Compound	Space group	Functional	Calculated onset above band gap [eV]	Onset of direct absorption at 10 per μm [eV]	Direct absorption at 589 nm [per μm]	Efficiency of an ideal solar cell 0.5 μm thick by direct absorption [%]
FePtCl₆	No. 15	r2SCAN+U+rVV10 shifted to the HSE06 gap	0.02	3.14	0.00	15.0
VOF₂ (vanadium(IV) oxyfluoride)	No. 1	r2SCAN+U shifted to the HSE06 gap	0.07	2.67	0.00	12.6